Simulation summary

Q: What does DFT-PBEsol give for substitutional P on the S site (P_S) (site 2 of 2) in Cu2HgSnS3Te (space group Cm) (on 1 of 12 sublattice sites)?
A: The substitutional energy is 0.8 eV.

Task: estimate the DFT-HSE06 result for the neutral Li vacancy (V_Li) in LiCuAl2Se4 (space group I-4) (64-site supercell) (remark: doubtful).
Answer: total spin magnetic moment of the cell 1 μ_B

Q: What does r2SCAN+rVV10 give for a neutral Hf-on-Zr antisite defect (Hf_Zr) (site 2 of 2) in Hf3Zr2TaN6 (space group P3m1) (48-site supercell)?
A: The density of states N(E) averaged over approximately EF ± 0.4 eV is 0.264 states/eV per atom.

Task: estimate the r2SCAN+rVV10 result for Sc5Ru (space group P-1).
Answer: density of states N(E) averaged over approximately EF ± 0.4 eV 1.086 states/eV per atom